At the GW (G0W0@HSE06) level, tetragonal Sc2CuAgSe4 [I-42m] shows a calculated band-gap energy of 2.59 eV.